Ga4AlBN6 in R3, no. 146, under an applied pressure of 6 GPa by HSE06+BSE => n(589 nm) with excitonic effects 2.369
MgAlSiN3 in P21 by G0W0+BSE => n(589 nm) with excitonic effects 2.042
pyrochlore cadmium pyrotantalate by HSE06+BSE => n(589 nm) with excitonic effects 2.338
Ba3BrCl5 in Amm2, no. 38 by HSE06+BSE => n(589 nm) with excitonic effects 1.966
MgGa2HfO6 in R3, no. 146, +2.4% [11-20] uniaxial strain by HSE06+BSE => n(589 nm) with excitonic effects 2.076
CsRbNa2S2 in P4mm by HSE06+BSE => n(589 nm) with excitonic effects 2.241
ZrO2 in P42/nmc, +3% shear strain between [100] and [001] by HSE06+BSE => n(589 nm) with excitonic effects 2.338; vs measured: ZrO2 (tetragonal, P42/nmc): refractive index = 2.05 (film, visible region, approximate)
wurtzite aluminum nitride in P6_3mc, no. 186, (11-20) plane strained biaxially by -2.4% by HSE06+BSE => n(589 nm) with excitonic effects 2.193; vs measured: unstrained AlN (P63mc): refractive index = 2.1
BaBi2ZrO6 in R-3, no. 148, under an applied pressure of 1.5 GPa by HSE06+BSE => n(589 nm) with excitonic effects 2.356
AlB2N3 in Imm2, no. 44, under an applied pressure of 20 GPa by HSE06+BSE => n(589 nm) with excitonic effects 2.165
Mg6GeO8 in Fm-3m, no. 225 by G0W0+BSE => n(589 nm) with excitonic effects 1.742
ordered RbCl0.25Br0.75 in Pm-3m, no. 221, -1.2% [110] uniaxial strain by HSE06+BSE => n(589 nm) with excitonic effects 1.760
Pb2HgO2Cl2 in C2/m, no. 12 by HSE06+BSE => n(589 nm) with excitonic effects 2.442
InSbO3 in R3m, no. 160 by HSE06+BSE => n(589 nm) with excitonic effects 2.203
RbY2AgS4 in P-6m2, no. 187 by HSE06+BSE => n(589 nm) with excitonic effects 2.562
ordered Rb0.5K0.5Ba0.5Sr0.5Br3 in R3, no. 146 by HSE06+BSE => n(589 nm) with excitonic effects 1.841
ordered Sc0.25Al0.75N in Pm, no. 6, (100) plane strained biaxially by +3% by HSE06+BSE => n(589 nm) with excitonic effects 2.426
wurtzite BeTe in P63mc by HSE06+BSE => n(589 nm) with excitonic effects 2.945; vs measured: BeTe (F-43m): refractive index = 2.65 (at 589 nm)
NaZnSeH in R-3m, no. 166 by HSE06+BSE => n(589 nm) with excitonic effects 2.514
CsGeF3 in R3c, no. 161 by G0W0+BSE => n(589 nm) with excitonic effects 1.644
gamma-H2CdO2, (001) plane strained biaxially by +2% by G0W0+BSE => n(589 nm) with excitonic effects 1.900; vs measured: unstrained H2CdO2 (P-3m1): refractive index = 1.802 (at 589 nm, in the basal plane)
wurtzite BeO in P63mc, +5.4% shear strain between [0001] and [1-100] by HSE06+BSE => n(589 nm) with excitonic effects 1.810; vs measured: unstrained BeO (hexagonal, P63mc): refractive index = 1.719 (293 K)
Sr3Sc2O5Se in P4/mmm, no. 123, using the Sr3Sc2O5Te cell parameters by HSE06+BSE => n(589 nm) with excitonic effects 2.245
ordered Sn0.5Si0.5HfO4 in Cmmm, no. 65, using the SnGe2SiO8 cell parameters by G0W0+BSE => n(589 nm) with excitonic effects 1.962